compound	symmetry	system	theory	remark	result
C10H10FeN4O10	P-1	-	optB88-vdW	-	magnetic moment per atom 0.06 μB per atom
InGaZnO4	R3m	-3% biaxial strain in the (11-20) plane	BLYP	doubtful	direction-averaged hole mass mh (harmonic mean) 1.053 m0